DFT results

Task: estimate the rev-vdW-DF2//r2SCAN+rVV10 result for the reaction Zr(NH3)2* + 4 F* → Zr vacancy + ZrF4(NH3)2(g) at a top Zr atom (originally bonded to 6 F) on ZrF₄ (β polymorph), (100) surface (1.54 nm^2 surface supercell) (remark: not checked against measurements).
Answer: E_des(etch product) 3.30 eV

Q: What does ωB97M-V//r2SCAN+rVV10 give for the reaction Zr(py)* + 4 F* → Zr vacancy + ZrF4(py)(g) (py = pyridine) at a top Zr atom (originally bonded to 6 F) on β-ZrF4(-111) (1.80 nm² cell) (remark: not checked against measurements; a state may be metastable)?
A: The E_des(etch product) is 2.88 eV.

Task: estimate the RPBE//r2SCAN+rVV10 result for the reaction Mg(THF)* + 2 Cl* → Mg vacancy + MgCl2(THF)(g) at a top Mg atom (originally bonded to 5 Cl) on MgCl2(10-14) (1.56 nm² cell) (remark: not checked against measurements).
Answer: E_des(etch product) 1.51 eV

Task: estimate the HSE06-D3(BJ)//r2SCAN+rVV10 result for the reaction Ga(HCOO)2* + F* → Ga vacancy + GaF(HCOO)2(g) at a top Ga atom (originally bonded to 5 F) on fivefold-coordinated site on GaF₃(011̄2) (2.01 nm^2 surface supercell) (remark: not checked against measurements; a state may be metastable).
Answer: E_des(etch product) 4.95 eV

Q: What does rev-vdW-DF2//r2SCAN+rVV10 give for the reaction Al(NMe3)2* + 3 F* → AlF3(NMe3)2(g) at the added Al atom (originally bonded to 5 F) on α-AlF₃(011̄2) with an added AlF₃ monomer (1.92 nm^2 surface supercell) (remark: not checked against measurements; a state may be metastable)?
A: The E_des(etch product) is 2.15 eV.

Task: estimate the HSE06-D3(BJ)//r2SCAN+rVV10 result for the reaction GaI* + 2 F* → Ga vacancy + GaF2I(g) at a top Ga atom (originally bonded to 3 F and 2 O) on fluorinated β-Ga2O3(010), with 11.6 F per nm² (1.37 nm² cell) (remark: not checked against measurements; the surface is metastable, as it has a lower form).
Answer: E_des(etch product) 4.64 eV

Task: estimate the rev-vdW-DF2//r2SCAN+rVV10 result for the reaction Hf(CH3COO)4* + 4 H* (on O) → Hf vacancy holding 4 H + Hf(CH3COO)4(g) at a top Hf atom (originally bonded to 5 O) on clean amorphous HfO₂ surface (1.19 nm^2 surface supercell) (remark: not checked against measurements; a state may be metastable; crowded by its periodic images; one patch of a glass that a learned potential made).
Answer: E_des(etch product) 2.95 eV

Q: What does RPBE//r2SCAN+rVV10 give for the reaction Mo(CO)4* → Mo(CO)4(g) at the added Mo atom (originally bonded to 4 Mo) on Mo(110) with one atom added on the surface (1.75 nm^2 surface supercell) (remark: not checked against measurements; a state may be metastable)?
A: The E_des(etch product) is 3.86 eV.